DFT results

CuRu4 in C2/m was studied in OFR2, where its DOS within ~0.4 eV of EF equals 1.035 states/eV per atom. Within r2SCAN, MgCoPtIn in P4/mmm (1 + 1 superlattice) is found to have a DOS within ~0.4 eV of EF of 0.495 states/eV per atom. VWIr₄ in P2/m, monoclinic (1 + 1 superlattice) was studied in vdW-DF3-opt1, where its DOS within ~0.4 eV of EF equals 0.919 states/eV per atom. Ta₄WRu₃ in P4/mmm, tetragonal was studied in OFR2, where its DOS within ~0.4 eV of EF equals 0.870 states/eV per atom.